- an O vacancy near the interface of SiO2 on Si(001), 3.1 Å into the amorphous SiO2 from interface 2, at a site bonded to 2 Si: r²SCAN (remark: one site in one model; one charge is only metastable; the carrier is trapped on other atoms nearby; its rebonding leaves an atom further out short of a bond; the defect moves or rebonds away from this site; the same calculation in HSE06 missed its lab check) defect level (+1/0) above E_V of silicon -1.43 eV